First-principles data

With ωB97M-V//r2SCAN+rVV10, we obtain for the reaction Ru(dmbd)(CO)2* + H2 → Ru(dmbd)(CO)(H2)* + CO on amorphous HfO₂ (6.7 OH/nm²) after the reaction Ru(dmbd)(CO)₃ → Ru(dmbd)(CO)₂* + CO (1.19 nm² cell) (remark: not checked against measurements; one patch of a glass that a learned potential made; the precursor's own reaction is doubtful) a final-state energy with products adsorbed, relative to reactants at infinite separation of 0.71 eV and a product desorption energy of 0.27 eV.